Within r2SCAN+U and HSE06, TiV3O8 (Cc) is found to have an elastic constant (C44) of 60.4 GPa, an elastic constant (C55) of 74.5 GPa, an elastic constant (C66) of 52.4 GPa, an elastic constant (C15) of 12.4 GPa, an elastic constant (C25) of 7.5 GPa and an elastic constant (C35) of -2.5 GPa.
Within r²SCAN, ZnBeSe2 (Cm) is found to have an elastic constant (C46) of -2.9 GPa.
Within r²SCAN, AgZn2GaSe4 (I-42m) is found to have an elastic constant (C11) of 83.4 GPa, an elastic constant (C12) of 52.0 GPa, an elastic constant (C13) of 52.3 GPa, an elastic constant (C33) of 79.3 GPa, an elastic constant (C44) of 32.2 GPa and an elastic constant (C66) of 33.5 GPa.
CoW2Cl10 (Cc) was studied in r2SCAN+U+rVV10 and HSE06, where its elastic constant (C11) equals 35.9 GPa, its elastic constant (C12) equals 11.7 GPa, its elastic constant (C13) equals 5.7 GPa, its elastic constant (C22) equals 55.8 GPa, its elastic constant (C23) equals 6.6 GPa and its elastic constant (C33) equals 26.0 GPa.
Within r²SCAN, GeRuSe (Pmn2_1) is found to have an elastic constant (C44) of 125 GPa, an elastic constant (C55) of 65.9 GPa and an elastic constant (C66) of 112 GPa.
Within r²SCAN, SnNbO4 (Cm) is found to have an elastic constant (C11) of 246 GPa, an elastic constant (C12) of 147 GPa, an elastic constant (C13) of 82.2 GPa, an elastic constant (C22) of 290 GPa, an elastic constant (C23) of 83.7 GPa and an elastic constant (C33) of 285 GPa.
Within r²SCAN, ZnAl10O16 (R3m) is found to have an elastic constant (C11) of 421 GPa, an elastic constant (C12) of 132 GPa, an elastic constant (C13) of 105 GPa, an elastic constant (C33) of 388 GPa, an elastic constant (C44) of 89.9 GPa and an elastic constant (C14) of -37.2 GPa.
Within r²SCAN, WO3 (P2_12_12_1) is found to have an elastic constant (C11) of 84.7 GPa, an elastic constant (C12) of -7.0 GPa, an elastic constant (C13) of 3.5 GPa, an elastic constant (C22) of 152 GPa, an elastic constant (C23) of 45.6 GPa and an elastic constant (C33) of 92.1 GPa.
Ca2Mn2Si4O11(OH)4·2H2O (C2) was studied in r2SCAN+U and HSE06, where its elastic constant (C11) equals 128 GPa, its elastic constant (C12) equals 51.5 GPa, its elastic constant (C13) equals 57.8 GPa, its elastic constant (C22) equals 130 GPa, its elastic constant (C23) equals 43.0 GPa and its elastic constant (C33) equals 184 GPa.
Ag3SbSe2S2 (C2) was studied in r2SCAN+rVV10 and r2SCAN, where its elastic constant (C44) equals 14.2 GPa, its elastic constant (C55) equals 10.0 GPa, its elastic constant (C66) equals 19.9 GPa, its elastic constant (C15) equals -9.0 GPa, its elastic constant (C25) equals -1.9 GPa and its elastic constant (C35) equals 1.8 GPa.
Ag2In2GeS6 (Cc) was studied in r²SCAN, where its elastic constant (C11) equals 67.0 GPa, its elastic constant (C12) equals 28.9 GPa, its elastic constant (C13) equals 20.5 GPa, its elastic constant (C22) equals 52.1 GPa, its elastic constant (C23) equals 25.8 GPa and its elastic constant (C33) equals 62.4 GPa.
Ga3AsTe2Se (Cm) was studied in r2SCAN+rVV10 and r2SCAN, where its elastic constant (C46) equals 5.6 GPa.
Within r2SCAN and HSE06, Er3NiGaS7 (P6_3) is found to have an elastic constant (C11) of 120 GPa, an elastic constant (C12) of 37.9 GPa, an elastic constant (C13) of 47.7 GPa, an elastic constant (C33) of 123 GPa and an elastic constant (C44) of 42.1 GPa.
Within r2SCAN+rVV10 and r2SCAN, Zn2Sn2SbP3 (C2) is found to have an elastic constant (C46) of 0.1 GPa.
Se2S (C2) was studied in r2SCAN+rVV10 and r2SCAN, where its elastic constant (C44) equals 16.4 GPa, its elastic constant (C55) equals 20.5 GPa, its elastic constant (C66) equals 5.2 GPa, its elastic constant (C15) equals -9.8 GPa, its elastic constant (C25) equals 7.5 GPa and its elastic constant (C35) equals 0.7 GPa.
Within r²SCAN, spinel CuIn5S8 is found to have an elastic constant (C11) of 98.0 GPa, an elastic constant (C12) of 66.1 GPa and an elastic constant (C44) of 42.6 GPa.
Within r2SCAN+U and HSE06, La3CoO6 (Cmc2_1) is found to have an elastic constant (C11) of 179 GPa, an elastic constant (C12) of 69.3 GPa, an elastic constant (C13) of 87.9 GPa, an elastic constant (C22) of 178 GPa, an elastic constant (C23) of 83.1 GPa and an elastic constant (C33) of 227 GPa.
Ba4Zn3F14 (P-62m) was studied in r²SCAN, where its elastic constant (C11) equals 107 GPa, its elastic constant (C12) equals 51.1 GPa, its elastic constant (C13) equals 55.0 GPa, its elastic constant (C33) equals 98.8 GPa and its elastic constant (C44) equals 28.7 GPa.
Within r2SCAN+U and HSE06, Ce(HCO2)3 (R3m) is found to have an elastic constant (C11) of 125 GPa, an elastic constant (C12) of 65.8 GPa, an elastic constant (C13) of 51.5 GPa, an elastic constant (C33) of 118 GPa, an elastic constant (C44) of 28.8 GPa and an elastic constant (C14) of -8.9 GPa.
Within r2SCAN+U and HSE06, Li2VO(SO4)2 (I4cm) is found to have an elastic constant (C11) of 124 GPa, an elastic constant (C12) of 57.7 GPa, an elastic constant (C13) of 21.0 GPa, an elastic constant (C33) of 43.0 GPa, an elastic constant (C44) of 14.0 GPa and an elastic constant (C66) of 69.2 GPa.
Within r²SCAN, chalcopyrite BeGeAs2 is found to have an elastic constant (C11) of 134 GPa, an elastic constant (C12) of 49.3 GPa, an elastic constant (C13) of 47.3 GPa, an elastic constant (C33) of 137 GPa, an elastic constant (C44) of 70.7 GPa and an elastic constant (C66) of 71.6 GPa.
BaAg2SiSe2S2 (C2) was studied in r2SCAN+rVV10 and r2SCAN, where its elastic constant (C11) equals 75.7 GPa, its elastic constant (C12) equals 37.3 GPa, its elastic constant (C13) equals 40.6 GPa, its elastic constant (C22) equals 58.7 GPa, its elastic constant (C23) equals 42.2 GPa and its elastic constant (C33) equals 79.0 GPa.
BaCaMgAs2 (Cmc21) was studied in r2SCAN+rVV10 and r2SCAN, where its elastic constant (C44) equals 25.1 GPa, its elastic constant (C55) equals 33.4 GPa and its elastic constant (C66) equals 43.5 GPa.
Within r²SCAN, Cd2BeO3 (Cmc2_1) is found to have an elastic constant (C11) of 204 GPa, an elastic constant (C12) of 113 GPa, an elastic constant (C13) of 102 GPa, an elastic constant (C22) of 200 GPa, an elastic constant (C23) of 117 GPa and an elastic constant (C33) of 181 GPa.